MnCo3Fe6Ni6 (space group I4mm) / DFT (PBEsol) (remark: doubtful: the cells may be in different spin or electronic states, so their differences needn't come from the stated change) / energy of mixing from Mn2Fe3Ni3 and Co2Fe3Ni3 in the P4mm structure: 41.15 meV/atom
Mn3CoFe6Ni6 (space group I4mm) / DFT (PBEsol) (remark: doubtful: the cells may be in different spin or electronic states, so their differences needn't come from the stated change) / energy of mixing from Mn2Fe3Ni3 and Co2Fe3Ni3 in the P4mm structure: 85.92 meV/atom
Co1 Fe3 Mn1 Ni3 (space group I4mm, no. 107) / DFT (PBEsol) (remark: doubtful: the cells may be in different spin or electronic states, so their differences needn't come from the stated change) / energy of mixing from Mn2Fe3Ni3 and Co2Fe3Ni3 in the P4mm structure: 65.73 meV/atom